First-principles data

compound; symmetry; case; method; remark; result
trigonal In4Bi; P-3m1; -; GGA-PBEsol; doubtful; density of states within about 0.2 eV of the Fermi level 0.432 states/eV per atom
tetragonal LiF5; I4_1/amd; -; PBE0; -; computed smallest direct gap 2.603 eV
tetragonal ordered CdS0.25Se0.5Te0.25; P-4m2; +1% uniaxial strain along [001]; PBE0-1/3; -; computed band gap 2.57 eV
trigonal Hf2SnSe3Te3; P3m1; -; r2SCAN+D3(BJ); -; volume 28.7 Å³ per atom
monoclinic MnGeSe4; P2/m; spins alternating (001) planes; HSE; -; magnetic moment 0.00 μB per atom
rhombohedral BaTaP2; R-3m; -; GGA-PBEsol; -; elastic Debye temperature 319.1 K
trigonal RuNi3Cu2; P3m1; -; PET-OMat-S (machine-learned potential); -; formation energy 0.10 eV per atom
orthorhombic Ti5CrMn6; Immm; at 7.5 GPa; r²SCAN; -; volume 12.2 Å³ per atom